Simulation summary

Formula & System & Functional & Remark & Result \\
\hline
amorphous Zr₀.₉Ta₀.₁O₂.₀₅ on AlGaAs₂ & - & r2SCAN & a learned potential made the glass; this method failed its lab check & insulator density 5.495 g/cm³; insulator's optical permittivity 4.392 \\
amorphous Ga₀.₅Zr₀.₅O₁.₅N₀.₁₇ on GaN & - & r2SCAN with hybrid band edges & a learned potential made the glass & hole barrier 0.573 eV \\
Pm-3m HoTl(110) on Ia-3 Gd2O3(110) & - & r2SCAN+rVV10 & this method failed a lab check: work of separation & work of separation 2.09 J/m² \\
In/Ge(110) & - & r2SCAN & - & interface energy 0.40 J/m² \\
monoclinic PbTi₃O₇(100)/cubic SnTe(110) junction & - & r2SCAN+rVV10 & - & work of separation 0.52 J/m²; shortest distance across 2.07 Å; interface dipole -1.07 eV \\
Ca5Si3 on Si(110), with segregated S & - & r2SCAN & - & interface energy -0.40 J/m² \\
Al in place of Si at the interface of CoSi2(001) on Si(001), sevenfold & 1.69×10¹⁴ per cm² & r2SCAN & another sort of site lies lower; the contact is strongly strained; an idealized interface; this method failed its lab check & energy relative to the main interface site (in place of Si, in the interior of Si) 1.11 eV; energy relative to the main interface site (in place of Si, in the seventh atomic layer of Si) 1.05 eV; energy relative to the main interface site (in place of Si, in the third atomic layer of Si) 0.69 eV; energy relative to the main interface site (in place of Si, in the first atomic layer of Si) 0.37 eV; energy relative to the main interface site (as an interstitial, in the interface) -0.58 eV; energy relative to the main interface site (in place of Si, in the second atomic layer of CoSi2) 0.00 eV \\
monoclinic TaSb₂(201̄)/rhombohedral Sb(0001) junction & - & r2SCAN+rVV10 & - & work of separation 0.52 J/m²; shortest distance across 2.90 Å; contact potential 0.61 eV \\
hexagonal Hf(0001) on trigonal BaZnO₂(0001) & - & r2SCAN+rVV10 with HSE06 band edges & this method failed a lab check: a barrier's change between two metals on one substrate & electron barrier 0.53 eV; hole barrier 3.45 eV \\
NbRh/diamond(110) & - & r2SCAN & - & interface energy 3.73 J/m² \\
tetragonal AcOCl(001) covered by cubic NbRuSb(100) & - & r2SCAN+rVV10 with HSE06 band edges & - & valence offset (film less substrate) 3.56 eV; conduction offset (film less substrate) -1.13 eV \\
Rh(001)–β-gallia-type Ga₂O₃(010) interface & - & r2SCAN+rVV10 with HSE06 band edges & - & electron barrier 1.25 eV \\